Formula, Symmetry, Functional, Result
AuHgRb2I6, #12, r2SCAN+rVV10 shifted to the HSE06 gap, "refractive index at 589 nm for light polarized along b 2.41; refractive index (589 nm, 58° from c) 2.53; principal refractive index at 589 nm (29° from a) 3.12"
RbTlBeCl4, P21/m, r2SCAN shifted to the HSE06 gap+SOC, "refractive index at 589 nm nearly normal to the bc plane 1.81; refractive index (589 nm, 3° from c) 1.82; refractive index at 589 nm for light polarized along b 1.83"
C3H8ON2, #43, r2SCAN+rVV10 shifted to the HSE06 gap, "index of refraction along a at a wavelength of 589 nm 1.58; refractive index at 589 nm for light polarized along b 1.51; n (E ∥ c, λ = 589 nm) 1.60"
BiMnNa, #129, r2SCAN+rVV10 shifted to the HSE06 gap, "refractive index perpendicular to the c axis at 589 nm 4.21; n (E ∥ c, λ = 589 nm) 3.92"
Tc3K2S6, #15, r2SCAN shifted to the HSE06 gap, "principal refractive index at 589 nm (10° from a) 3.52; refractive index (589 nm, 12° from c) 3.85; refractive index at 589 nm for light polarized along b 3.91"
AcCaPTe, #160, r2SCAN+rVV10 shifted to the HSE06 gap, "refractive index perpendicular to the c axis at 589 nm 3.44; n (E ∥ c, λ = 589 nm) 3.29"
SnMgGeO5, #15, r2SCAN shifted to the HSE06 gap, "refractive index at 589 nm nearly normal to the bc plane 1.83; refractive index (589 nm, 8° from c) 1.84; refractive index at 589 nm for light polarized along b 1.84"
Li2CoSiO4 (lithium cobalt silicate), #33, r2SCAN+U shifted to the HSE06 gap, "index of refraction along a at a wavelength of 589 nm 1.71; refractive index at 589 nm for light polarized along b 1.69; n (E ∥ c, λ = 589 nm) 1.71"
Y2TmK3S6, #12, r2SCAN+rVV10 shifted to the HSE06 gap, refractive index along c* at a wavelength of 589 nm 2.16; refractive index at 589 nm for light polarized along b 2.28; index of refraction along a at a wavelength of 589 nm 2.28
WNiMg2O6, #14, r2SCAN+U shifted to the HSE06 gap, "refractive index (589 nm, 6° from c) 2.20; refractive index at 589 nm for light polarized along b 2.26; refractive index at 589 nm nearly normal to the bc plane 2.27"
AlKGeO4, #173, r2SCAN shifted to the HSE06 gap, "refractive index perpendicular to the c axis at 589 nm 1.58; n (E ∥ c, λ = 589 nm) 1.57"
CdLi2Cs2F6, #12, r2SCAN shifted to the HSE06 gap, index of refraction along a at a wavelength of 589 nm 1.49; refractive index at 589 nm for light polarized along b 1.49; refractive index along c* at a wavelength of 589 nm 1.50
C15H19NO2, P-1, r2SCAN+rVV10 shifted to the HSE06 gap, "refractive index (589 nm, 34° from c) 1.65; principal refractive index at 589 nm (10° from b) 1.67; principal refractive index at 589 nm (22° from a) 1.75"
Cu2Ca5N4, #130, r2SCAN shifted to the HSE06 gap, "refractive index perpendicular to the c axis at 589 nm 2.47; n (E ∥ c, λ = 589 nm) 2.98"
RbNiInBr6, P312, r2SCAN+U+rVV10 shifted to the HSE06 gap, "refractive index perpendicular to the c axis at 589 nm 1.91; n (E ∥ c, λ = 589 nm) 1.86"
RbErTe4, P4/nbm, r2SCAN+rVV10 shifted to the HSE06 gap, "refractive index perpendicular to the c axis at 589 nm 4.86; n (E ∥ c, λ = 589 nm) 2.58"
NbV5P6O24, #1, r2SCAN+U shifted to the HSE06 gap, principal refractive index at 589 nm (56° from a) 1.91; principal refractive index at 589 nm (58° from b) 1.95; principal refractive index at 589 nm (35° from b) 2.20
Zn3LuP3, #194, r2SCAN shifted to the HSE06 gap, "refractive index perpendicular to the c axis at 589 nm 3.86; n (E ∥ c, λ = 589 nm) 3.89"
Zr2TeSe3, #12, r2SCAN+rVV10 shifted to the HSE06 gap, "n (E ∥ c, λ = 589 nm) 3.72; refractive index at 589 nm for light polarized along b 3.42; refractive index n at 589 nm for polarisation normal to (100) 3.09"
Cr2CoSe4, #12, r2SCAN shifted to the HSE06 gap, "refractive index at 589 nm for light polarized along b 3.79; principal refractive index at 589 nm (30° from a) 4.12; refractive index (589 nm, 58° from c) 4.17"
GdLi3Sb2, #164, r2SCAN shifted to the HSE06 gap, "refractive index perpendicular to the c axis at 589 nm 3.92; n (E ∥ c, λ = 589 nm) 3.44"
Fe2EuBr8, #12, r2SCAN+U+rVV10 shifted to the HSE06 gap, "refractive index (589 nm, 7° from c) 1.08; refractive index at 589 nm nearly normal to the bc plane 1.89; refractive index at 589 nm for light polarized along b 1.88"
HP3-silicon disulfide, -, r2SCAN shifted to the HSE06 gap, "refractive index perpendicular to the c axis at 589 nm 2.35; n (E ∥ c, λ = 589 nm) 2.29"
BiMnO3, P21/c, r2SCAN+U shifted to the HSE06 gap, "refractive index (589 nm, 33° from c) 2.87; refractive index at 589 nm for light polarized along b 2.98; principal refractive index at 589 nm (54° from a) 3.13"